{"compound": "isolated Co adatom on Mo(110) whose top layer contains Ag at a fraction of 1/4", "method": "r2SCAN+rVV10", "remark": "functionals disagree on its spin; the added element's arrangement is assumed", "distance to the closest Mo atom at the transition state for the easiest surface hop [angstrom]": 2.34, "vertical distance above the clean surface's outermost atom at the saddle of the minimum-barrier hop [angstrom]": 1.62, "Bader charge at the transition state of the lowest-barrier hop [e]": 0.04, "abs(μ_spin) on the adatom (Hirshfeld, easiest-hop saddle) [Bohr magnetons]": 2.17}